First-principles data

Within r2SCAN+U, AgCuNiF6 (P-31c) is found to have an elastic stiffness constant C11 of 123 GPa, an elastic stiffness constant C12 of 76.6 GPa, an elastic stiffness constant C13 of 54.3 GPa, an elastic stiffness constant C33 of 67.4 GPa, an elastic stiffness constant C44 of 18.8 GPa and an elastic stiffness constant C15 of 4.6 GPa.
Mn4Ni5Si3 (Amm2) was studied in DFT-r2SCAN, where its NN Ni–Si separation equals 2.25 Å, its NN Mn–Ni separation equals 2.65 Å and its NN Mn–Si separation equals 2.67 Å.
Within DFT-r2SCAN, PdRuO₄ (P2₁/c) is found to have an average Bader volume of Pd of 11.1 Å³, an average Bader volume of Ru of 10.4 Å³ and an average Bader volume of O of 10.5 Å³.
Within DFT-r2SCAN, Hf₃InC (Cmcm) is found to have a volume-specific absorption cross-section σ_abs/V of a small sphere in H₂O (400–700 nm) of 15 μm²/μm³ and a volume-specific absorption cross-section σ_abs/V of a small sphere in H₂O (700–1350 nm) of 7.1 μm²/μm³.
Fe4Pt5Au (P4/mmm) was studied in DFT-r2SCAN, where its average Bader volume of Fe equals 10.0 Å³, its average Bader volume of Pt equals 17.6 Å³ and its average Bader volume of Au equals 16.5 Å³.
Ag₂AuSnTe₄ (I-42m) was studied in r2SCAN+rVV10, where its average volume per atom equals 31.8 Å³ per atom.
Within r2SCAN+rVV10, TlBaUS₄ (I4mm) is found to have a DOS effective mass m_d* of the conduction band of 13 m₀, a CB effective density of states at 300 K of 1.2e+21 per cm³, an energy of the next same-spin conduction band above the lowest conduction band of 0.00 eV, a hole density-of-states effective mass of 29 m₀, a valence-band effective DOS at 300 K of 4e+21 per cm³ and an energy separation to the next valence band of the same spin of 0.24 eV.
Within r2SCAN+rVV10, Ca₂Zn₃Bi₄ (Cmce) is found to have a 3d orbital population per Zn atom (occupied states) of 10, a barycentre of the filled part of the Zn 3d band referenced to the Fermi energy of -7.48 eV, a 6s orbital population per Bi atom (occupied states) of 1.9, a barycentre of the filled part of the Bi 6s band referenced to the Fermi energy of -10.93 eV, a 6p orbital population per Bi atom (occupied states) of 4.3 and a barycentre of the filled part of the Bi 6p band referenced to the Fermi energy of -2.49 eV.